DFT results

compound; case; method; remark; ¹¹⁵In isotropic hyperfine coupling constant [MHz]; smallest-magnitude eigenvalue of the In-115 hyperfine matrix [MHz]; ¹¹⁵In A-tensor principal value (middle by absolute value) [MHz]; principal value of A(¹¹⁵In) with the largest magnitude [MHz]
a-In-Ga-O (cation ratio In:Ga = 1:1); "In atom (neighbours O at 2.05, 2.06 and 2.08 Å; nearest metal In at 3.19 Å; 1.56 Å from the defect) with the most spin in its sphere at an O vacancy holding one H (charge 0; as H on metal; the missing O was bonded to 3 In and 1 Ga; nearest metals In at 1.6 Å, Ga at 2.2 Å, In at 2.3 Å, In at 3.3 Å and Ga at 3.6 Å)"; r2SCAN meta-GGA; "not checked against measurements; a learned potential made the glass; this method's Ga and In couplings were 30 to 70% too small in two measured radicals; the isotropic part lacks core polarization; this form is never the stable one in HSE06"; 3321; 3220; 3224; 3519
a-In-Zn-O (cation ratio In:Zn = 5:1); "In atom (neighbours O at 2.04, 2.10, 2.17, 2.25, 2.25 and 2.34 Å; nearest metal Zn at 2.98 Å; 3.95 Å from the defect) at an O vacancy holding two H (charge +1; as two H on metals; the missing O was bonded to 4 In and 1 Zn; nearest metals Zn at 1.9 Å, In at 2.4 Å, In at 2.6 Å, In at 2.8 Å and In at 2.8 Å)"; LAK on r²SCAN geometries; "a learned potential made the glass; the structure isn't a minimum in HSE06; the isotropic part lacks core polarization; this form is never the stable one in HSE06"; -22.6; -22.1; -22.5; -23.2
amorphous InGaZnO4 of low density (5.53 g/cm³); "In atom (neighbours O at 2.05, 2.09, 2.15 and 2.40 Å; nearest metal Ga at 2.89 Å; 1.83 Å from the defect) at an O vacancy (charge +1; the missing O was bonded to 1 In and 2 Ga; nearest metals Ga at 1.7 Å, In at 1.8 Å, Ga at 2.5 Å, Zn at 3.4 Å and In at 3.4 Å)"; HSE06 on r²SCAN geometries; "not checked against measurements; a learned potential made the glass; this method's Ga and In couplings were 30 to 70% too small in two measured radicals; the isotropic part lacks core polarization; this form is never the stable one in HSE06"; 1322; 1254; 1261; 1452
non-crystalline In₂O₃; "In atom (neighbours O at 2.09, 2.11, 2.16, 2.17 and 2.24 Å; nearest metal In at 3.06 Å; 2.25 Å from the defect) at an O vacancy (charge +1; the missing O was bonded to 4 In; nearest metals In at 2.0 Å, In at 2.3 Å, In at 2.4 Å, In at 2.8 Å and In at 4.0 Å)"; LAK on r²SCAN geometries; "not checked against measurements; a learned potential made the glass; it may ionize in a larger cell; the isotropic part lacks core polarization; this form is never the stable one in HSE06"; 233; 205; 209; 285